Simulation summary

## Al4Sb3As [P-43m], Hf on Al's site, an ordered alloy
r2SCAN+rVV10 results
minimum Hf–As interatomic distance in charge state 0: 2.62 angstrom
Hf dopant offset from the lattice site at q = 0: 0.15 angstrom